DFT results

Task: estimate the r2SCAN+rVV10 result for amorphous Al70Hf18Si12 oxynitride with 50% N (remark: a learned potential made the glass; this method failed its lab check; its conductivities tend to be low).
Answer: Allen-Feldman thermal conductivity at 100 K 0.401 W/(m·K), Allen-Feldman thermal conductivity at 150 K 0.649 W/(m·K), Allen-Feldman thermal conductivity at 200 K 0.849 W/(m·K), Allen-Feldman thermal conductivity at 250 K 1.00 W/(m·K), Allen-Feldman thermal conductivity at 400 K 1.26 W/(m·K) and Allen-Feldman thermal conductivity at 500 K 1.34 W/(m·K)

Task: estimate the r2SCAN+rVV10 result for C38Si62 glass (ρ = 2.430 g/cm³) (remark: a learned potential made the glass; this method failed its lab check; its conductivities tend to be low).
Answer: Allen-Feldman thermal conductivity at 600 K 1.01 W/(m·K)

Task: estimate the r2SCAN+rVV10 result for HfO2–Lu2O3–SrO glass (89 mol% HfO2, 4.7 mol% Lu2O3, 6.3 mol% SrO) (remark: a learned potential made the glass; this method failed its lab check; its conductivities tend to be low).
Answer: Allen-Feldman thermal conductivity at 100 K 0.404 W/(m·K), Allen-Feldman thermal conductivity at 150 K 0.550 W/(m·K), Allen-Feldman thermal conductivity at 200 K 0.661 W/(m·K), Allen-Feldman thermal conductivity at 250 K 0.742 W/(m·K), Allen-Feldman thermal conductivity at 400 K 0.873 W/(m·K) and Allen-Feldman thermal conductivity at 500 K 0.913 W/(m·K)

Q: What does r2SCAN+rVV10 give for amorphous Sn65Al26Mg9 oxide (remark: a learned potential made the glass; this method failed its lab check; its conductivities tend to be low)?
A: The Allen-Feldman thermal conductivity at 600 K is 1.03 W/(m·K).

Q: What does r2SCAN+rVV10 give for SnO2–Al2O3–WO3 glass (66.3 mol% SnO2, 12.4 mol% Al2O3, 21.3 mol% WO3) (remark: a learned potential made the glass; this method failed its lab check; its conductivities tend to be low)?
A: The Allen-Feldman thermal conductivity at 600 K is 0.831 W/(m·K).

Task: estimate the r2SCAN+rVV10 result for Ge7Sb25Te68 glass (at.%) (remark: a learned potential made the glass; this method failed its lab check; its conductivities tend to be low).
Answer: Allen-Feldman thermal conductivity at 100 K 0.146 W/(m·K), Allen-Feldman thermal conductivity at 150 K 0.152 W/(m·K), Allen-Feldman thermal conductivity at 200 K 0.154 W/(m·K), Allen-Feldman thermal conductivity at 250 K 0.155 W/(m·K), Allen-Feldman thermal conductivity at 400 K 0.157 W/(m·K) and Allen-Feldman thermal conductivity at 500 K 0.157 W/(m·K)

Q: What does r2SCAN+rVV10 give for As11Sb50Se39 glass (at.%) (remark: a learned potential made the glass; this method failed its lab check; its conductivities tend to be low)?
A: The Allen-Feldman thermal conductivity at 100 K is 0.156 W/(m·K), the Allen-Feldman thermal conductivity at 150 K is 0.165 W/(m·K), the Allen-Feldman thermal conductivity at 200 K is 0.169 W/(m·K), the Allen-Feldman thermal conductivity at 250 K is 0.170 W/(m·K), the Allen-Feldman thermal conductivity at 400 K is 0.172 W/(m·K) and the Allen-Feldman thermal conductivity at 500 K is 0.173 W/(m·K).

Task: estimate the r2SCAN+rVV10 result for Ga2O3–HfO2 glass (88.7 mol% Ga2O3, 11.3 mol% HfO2) (remark: a learned potential made the glass; this method failed its lab check; its conductivities tend to be low).
Answer: Allen-Feldman thermal conductivity at 600 K 1.04 W/(m·K)

Q: What does r2SCAN+rVV10 give for amorphous Si60La40 oxide (remark: a learned potential made the glass; this method failed its lab check; its conductivities tend to be low)?
A: The Allen-Feldman thermal conductivity at 600 K is 0.738 W/(m·K).

Task: estimate the r2SCAN+rVV10 result for In2O3-ZnO glass (molar ratio 55:45) (remark: a learned potential made the glass; this method failed its lab check; its conductivities tend to be low).
Answer: Allen-Feldman thermal conductivity at 600 K 0.911 W/(m·K)

Task: estimate the r2SCAN+rVV10 result for ZrO2-TiO2 glass (molar ratio 55:45) (remark: a learned potential made the glass; this method failed its lab check; its conductivities tend to be low).
Answer: Allen-Feldman thermal conductivity at 100 K 0.496 W/(m·K), Allen-Feldman thermal conductivity at 150 K 0.724 W/(m·K), Allen-Feldman thermal conductivity at 200 K 0.889 W/(m·K), Allen-Feldman thermal conductivity at 250 K 1.01 W/(m·K), Allen-Feldman thermal conductivity at 400 K 1.19 W/(m·K) and Allen-Feldman thermal conductivity at 500 K 1.25 W/(m·K)

Task: estimate the r2SCAN+rVV10 result for amorphous As46Ge20Se34 (remark: a learned potential made the glass; this method failed its lab check; its conductivities tend to be low).
Answer: Allen-Feldman thermal conductivity at 600 K 0.162 W/(m·K)

Q: What does r2SCAN+rVV10 give for SnO2–In2O3–WO3 glass (60.3 mol% SnO2, 28.2 mol% In2O3, 11.5 mol% WO3) (remark: a learned potential made the glass; this method failed its lab check; its conductivities tend to be low)?
A: The Allen-Feldman thermal conductivity at 100 K is 0.415 W/(m·K), the Allen-Feldman thermal conductivity at 150 K is 0.546 W/(m·K), the Allen-Feldman thermal conductivity at 200 K is 0.637 W/(m·K), the Allen-Feldman thermal conductivity at 250 K is 0.701 W/(m·K), the Allen-Feldman thermal conductivity at 400 K is 0.802 W/(m·K) and the Allen-Feldman thermal conductivity at 500 K is 0.832 W/(m·K).

Task: estimate the r2SCAN+rVV10 result for Ga2O3–ZnO glass (46 mol% Ga2O3, 54 mol% ZnO) (remark: a learned potential made the glass; this method failed its lab check; its conductivities tend to be low).
Answer: Allen-Feldman thermal conductivity at 100 K 0.473 W/(m·K), Allen-Feldman thermal conductivity at 150 K 0.613 W/(m·K), Allen-Feldman thermal conductivity at 200 K 0.703 W/(m·K), Allen-Feldman thermal conductivity at 250 K 0.765 W/(m·K), Allen-Feldman thermal conductivity at 400 K 0.861 W/(m·K) and Allen-Feldman thermal conductivity at 500 K 0.891 W/(m·K)

Q: What does r2SCAN+rVV10 give for Si0.58Mg0.34Ca0.08O1.07N0.34 glass (remark: a learned potential made the glass; this method failed its lab check; its conductivities tend to be low)?
A: The Allen-Feldman thermal conductivity at 100 K is 0.490 W/(m·K), the Allen-Feldman thermal conductivity at 150 K is 0.718 W/(m·K), the Allen-Feldman thermal conductivity at 200 K is 0.875 W/(m·K), the Allen-Feldman thermal conductivity at 250 K is 0.985 W/(m·K), the Allen-Feldman thermal conductivity at 400 K is 1.17 W/(m·K) and the Allen-Feldman thermal conductivity at 500 K is 1.23 W/(m·K).

Task: estimate the r2SCAN+rVV10 result for amorphous As10Se60S30 (remark: a learned potential made the glass; this method failed its lab check; its conductivities tend to be low).
Answer: Allen-Feldman thermal conductivity at 100 K 0.121 W/(m·K), Allen-Feldman thermal conductivity at 150 K 0.126 W/(m·K), Allen-Feldman thermal conductivity at 200 K 0.128 W/(m·K), Allen-Feldman thermal conductivity at 250 K 0.129 W/(m·K), Allen-Feldman thermal conductivity at 400 K 0.130 W/(m·K) and Allen-Feldman thermal conductivity at 500 K 0.130 W/(m·K)

Task: estimate the r2SCAN+rVV10 result for ZrO2–La2O3–TiO2 glass (62.4 mol% ZrO2, 15.6 mol% La2O3, 22 mol% TiO2) (remark: a learned potential made the glass; this method failed its lab check; its conductivities tend to be low).
Answer: Allen-Feldman thermal conductivity at 100 K 0.423 W/(m·K), Allen-Feldman thermal conductivity at 150 K 0.599 W/(m·K), Allen-Feldman thermal conductivity at 200 K 0.725 W/(m·K), Allen-Feldman thermal conductivity at 250 K 0.813 W/(m·K), Allen-Feldman thermal conductivity at 400 K 0.949 W/(m·K) and Allen-Feldman thermal conductivity at 500 K 0.990 W/(m·K)

Task: estimate the r2SCAN+rVV10 result for In2O3–SiO2–Al2O3 glass (54 mol% In2O3, 41.3 mol% SiO2, 4.8 mol% Al2O3) (remark: a learned potential made the glass; this method failed its lab check; its conductivities tend to be low).
Answer: Allen-Feldman thermal conductivity at 100 K 0.393 W/(m·K), Allen-Feldman thermal conductivity at 150 K 0.505 W/(m·K), Allen-Feldman thermal conductivity at 200 K 0.579 W/(m·K), Allen-Feldman thermal conductivity at 250 K 0.629 W/(m·K), Allen-Feldman thermal conductivity at 400 K 0.710 W/(m·K) and Allen-Feldman thermal conductivity at 500 K 0.736 W/(m·K)

Task: estimate the r2SCAN+rVV10 result for amorphous Hf43Ta30Lu27 oxide (remark: a learned potential made the glass; this method failed its lab check; its conductivities tend to be low).
Answer: Allen-Feldman thermal conductivity at 600 K 0.891 W/(m·K)

Task: estimate the r2SCAN+rVV10 result for La2O3–Nb2O5–ZrO2–Bi2O3 glass (25 mol% La2O3, 21.9 mol% Nb2O5, 43.8 mol% ZrO2, 9.4 mol% Bi2O3) (remark: a learned potential made the glass; this method failed its lab check; its conductivities tend to be low).
Answer: Allen-Feldman thermal conductivity at 600 K 0.861 W/(m·K)

Q: What does r2SCAN+rVV10 give for Ge50Te21Se29 glass (at.%) (remark: a learned potential made the glass; this method failed its lab check; its conductivities tend to be low)?
A: The Allen-Feldman thermal conductivity at 100 K is 0.168 W/(m·K), the Allen-Feldman thermal conductivity at 150 K is 0.178 W/(m·K), the Allen-Feldman thermal conductivity at 200 K is 0.182 W/(m·K), the Allen-Feldman thermal conductivity at 250 K is 0.184 W/(m·K), the Allen-Feldman thermal conductivity at 400 K is 0.187 W/(m·K) and the Allen-Feldman thermal conductivity at 500 K is 0.187 W/(m·K).

Task: estimate the r2SCAN+rVV10 result for SiO2–Na2O–Li2O glass (76.5 mol% SiO2, 12.3 mol% Na2O, 11.1 mol% Li2O) (remark: a learned potential made the glass; this method failed its lab check; its conductivities tend to be low).
Answer: Allen-Feldman thermal conductivity at 600 K 1.02 W/(m·K)

Task: estimate the r2SCAN+rVV10 result for amorphous Hf65Ba35 oxynitride with 31% N (remark: a learned potential made the glass; this method failed its lab check; its conductivities tend to be low).
Answer: Allen-Feldman thermal conductivity at 100 K 0.332 W/(m·K), Allen-Feldman thermal conductivity at 150 K 0.420 W/(m·K), Allen-Feldman thermal conductivity at 200 K 0.485 W/(m·K), Allen-Feldman thermal conductivity at 250 K 0.532 W/(m·K), Allen-Feldman thermal conductivity at 400 K 0.606 W/(m·K) and Allen-Feldman thermal conductivity at 500 K 0.629 W/(m·K)

Task: estimate the r2SCAN+rVV10 result for La2O3–Ta2O5–Al2O3 glass (44 mol% La2O3, 31 mol% Ta2O5, 25 mol% Al2O3) (remark: a learned potential made the glass; this method failed its lab check; its conductivities tend to be low).
Answer: Allen-Feldman thermal conductivity at 100 K 0.364 W/(m·K), Allen-Feldman thermal conductivity at 150 K 0.492 W/(m·K), Allen-Feldman thermal conductivity at 200 K 0.587 W/(m·K), Allen-Feldman thermal conductivity at 250 K 0.654 W/(m·K), Allen-Feldman thermal conductivity at 400 K 0.765 W/(m·K) and Allen-Feldman thermal conductivity at 500 K 0.800 W/(m·K)

Task: estimate the r2SCAN+rVV10 result for C27H35Si38 glass (ρ = 2.136 g/cm³) (remark: a learned potential made the glass; the alloy has partly unmixed; this method failed its lab check; its conductivities tend to be low).
Answer: Allen-Feldman thermal conductivity at 600 K 0.883 W/(m·K)

Q: What does r2SCAN+rVV10 give for amorphous Zr84Y16 oxide (remark: a learned potential made the glass; this method failed its lab check; its conductivities tend to be low)?
A: The Allen-Feldman thermal conductivity at 600 K is 1.20 W/(m·K).

Q: What does r2SCAN+rVV10 give for HfO2-TiO2-SiO2 glass (molar ratio 77:13:10) (remark: a learned potential made the glass; this method failed its lab check; its conductivities tend to be low)?
A: The Allen-Feldman thermal conductivity at 100 K is 0.381 W/(m·K), the Allen-Feldman thermal conductivity at 150 K is 0.530 W/(m·K), the Allen-Feldman thermal conductivity at 200 K is 0.645 W/(m·K), the Allen-Feldman thermal conductivity at 250 K is 0.730 W/(m·K), the Allen-Feldman thermal conductivity at 400 K is 0.870 W/(m·K) and the Allen-Feldman thermal conductivity at 500 K is 0.915 W/(m·K).

Q: What does r2SCAN+rVV10 give for C87Si13 glass (ρ = 2.571 g/cm³) (remark: a learned potential made the glass; this method failed its lab check; its conductivities tend to be low)?
A: The Allen-Feldman thermal conductivity at 100 K is 0.450 W/(m·K), the Allen-Feldman thermal conductivity at 150 K is 0.783 W/(m·K), the Allen-Feldman thermal conductivity at 200 K is 1.08 W/(m·K), the Allen-Feldman thermal conductivity at 250 K is 1.32 W/(m·K), the Allen-Feldman thermal conductivity at 400 K is 1.80 W/(m·K) and the Allen-Feldman thermal conductivity at 500 K is 1.98 W/(m·K).

Task: estimate the r2SCAN+rVV10 result for amorphous As45Se38S17 (remark: a learned potential made the glass; this method failed its lab check; its conductivities tend to be low).
Answer: Allen-Feldman thermal conductivity at 600 K 0.156 W/(m·K)

Task: estimate the r2SCAN+rVV10 result for SiO2–Al2O3–HfO2 glass (47.3 mol% SiO2, 18.3 mol% Al2O3, 34.3 mol% HfO2) (remark: a learned potential made the glass; this method failed its lab check; its conductivities tend to be low).
Answer: Allen-Feldman thermal conductivity at 100 K 0.339 W/(m·K), Allen-Feldman thermal conductivity at 150 K 0.484 W/(m·K), Allen-Feldman thermal conductivity at 200 K 0.591 W/(m·K), Allen-Feldman thermal conductivity at 250 K 0.671 W/(m·K), Allen-Feldman thermal conductivity at 400 K 0.813 W/(m·K) and Allen-Feldman thermal conductivity at 500 K 0.862 W/(m·K)

Task: estimate the r2SCAN+rVV10 result for In2O3-Ga2O3-Al2O3 glass (molar ratio 57:33:10) (remark: a learned potential made the glass; this method failed its lab check; its conductivities tend to be low).
Answer: Allen-Feldman thermal conductivity at 100 K 0.435 W/(m·K), Allen-Feldman thermal conductivity at 150 K 0.574 W/(m·K), Allen-Feldman thermal conductivity at 200 K 0.670 W/(m·K), Allen-Feldman thermal conductivity at 250 K 0.736 W/(m·K), Allen-Feldman thermal conductivity at 400 K 0.840 W/(m·K) and Allen-Feldman thermal conductivity at 500 K 0.872 W/(m·K)

Task: estimate the r2SCAN+rVV10 result for B47C7H5N41 glass (ρ = 2.951 g/cm³) (remark: a learned potential made the glass; this method failed its lab check; its conductivities tend to be low).
Answer: Allen-Feldman thermal conductivity at 600 K 3.16 W/(m·K)